Within r²SCAN+rVV10, the reaction O-H* + MoO2Cl2 → O-MoO2Cl* + HCl at a full inhibitor layer of dichlorodimethylsilane (bound by SiMe2Cl2 + H* → SiC2H6Cl* + HCl; 2.8 per nm²) on amorphous SiO2 with 4.1 OH per nm² (1.45 nm² cell) (remark: not checked against measurements; one patch of a glass that a learned potential made; the slab has a lower form) is found to have a ΔE‡ relative to the separated reactants of 0.45 eV, an energy barrier with respect to the adsorbed state of 0.89 eV, a reaction energy from the separated reactants to the adsorbed products of 0.24 eV and an overall energy change of reaction from isolated reactants to isolated products of 0.29 eV.
The reaction [CH3S]* + Mo(CO)6 → [CH3S]Mo(CO)5* + CO at a full inhibitor layer of methanethiol (bound by MeSH + OH* → CH3S* + H2O; 4.5 per nm²), less one molecule per cell, on amorphous Al2O3 surface bearing 7.2 OH groups per nm² (A = 1.11 nm², P = 10 Pa) was studied in transition-state theory on rev-vdW-DF2//r²SCAN+rVV10 (remark: not checked against measurements; an unconfirmed saddle; one patch of a glass that a learned potential made; the slab has a lower form; with estimated vibrations), where its log10 of the net turnover frequency in s⁻¹ at 150 °C, neglecting competing reactions equals -7.5, its log10 of the net turnover frequency in s⁻¹ at 250 °C, neglecting competing reactions equals -6.1 and its log10 of the net turnover frequency in s⁻¹ at 350 °C, neglecting competing reactions equals -5.2.
a 5-layer stack of BN in Ab Bc Ca Bc Ab stacking (stacking listed bottom to top, anions in uppercase) was studied in r²SCAN+rVV10, where its cell parameter a (kept at the isolated-layer value) equals 2.498 angstrom, its change in electrostatic potential from the bottom vacuum to the top vacuum equals 0.0 mV and its 2D sheet polarization normal to the plane (positive toward the top) equals 0.000 pC/m.
an adlayer of IrCp on Ir(211) (A = 1.09 nm²) was studied in rev-vdW-DF2, where its work function at a coverage of 0.9 per nm² equals 4.44 eV, its mean Bader charge per adsorbate at 0.9 per nm² equals 0.30 e, its work function at a coverage of 1.8 per nm² equals 3.86 eV, its mean Bader charge per adsorbate at 1.8 per nm² equals 0.22 e, its work function at a coverage of 2.7 per nm² equals 3.60 eV and its mean Bader charge per adsorbate at 2.7 per nm² equals 0.13 e.
Within DD-r²SCAN, V_{Ga} in beta-gallia (C2/m, No. 12) (Ga site type: 4 × O at mean 1.84 Å, spin polarization 3 μB at q = +2 and 2 μB at q = +1) (remark: the same atoms are lower as another defect; the spin is unsure) is found to have a total mass-weighted distortion ΔQ (+2/+1) of 2.91 amu^½ Å and a largest shift in atomic position between the relaxed +2 and +1 charge states of 0.20 angstrom.
LaNiPO (P4/nmm) (r2SCAN structure) was studied in LAK + Boltzmann transport with a constant relaxation time (remark: the same calculation in r2SCAN missed its lab check on Hall coefficients for a constant mean free path; a component's sign depends on the scattering that is assumed; so anisotropic that a polycrystal's value can lie far from the mean; numerically unsure, as it hardly conducts in one direction), where its ordinary Hall coefficient for B ∥ a and ω_cτ ≪ 1 at 295 K (R_H < 0 for electrons) equals -4.33 ×10⁻¹⁰ m³/C, its ordinary part of the weak-field Hall coefficient at 295 K for H//c (R_H < 0 if electron-like) equals -1.15 ×10⁻¹⁰ m³/C and its ordinary Hall coefficient R_0 in the weak-field limit at 295 K, averaged over directions (negative for electron-like carriers) equals -3.27 ×10⁻¹⁰ m³/C.
Within DFT (r2SCAN), heavily antimony-doped SiGe (F-43m, 1.5×10²¹ dopant atoms/cm³ on 6.25% of the silicon sites) (ordered alloy, neutral dopants in a periodic supercell, undoped r2SCAN lattice parameters) (remark: not checked against measurements; rough, as the carriers share unlike valleys) is found to have a mean lattice strain Δa/a on cell relaxation of 0.545 %, a linear lattice strain per unit dopant concentration of 3.72 Å3 and a theoretical lattice-strain contribution to the doping-induced band gap change of 0.025 eV.
A C atom (bonded to 2 H, O and C) of intact adsorbed EtOH on bare Al(111) (coverage 0.91 per nm²) was studied in r²SCAN on r²SCAN+rVV10 geometries, where its ground-state Bader charge of C equals 0.43 e.